DFT results

unmodified copper (111), ordered monolayer of the amine C10H6F17N (R-NH2 → RNH2*, R = 1H,1H,2H,2H-perfluorodecyl), Γ = 3.64 molecules nm⁻², 2/cell | rev-vdW-DF2 (remark: not checked against measurements) | energy change per molecule on reaction of the gas with the uncoated surface (negative if energy is released): -1.27 eV | area-normalized reaction energy with respect to the uncoated substrate and the vapor (negative values favorable): -4.6 eV/nm² | bare-surface work function Φ<sub>0</sub>: 5.05 eV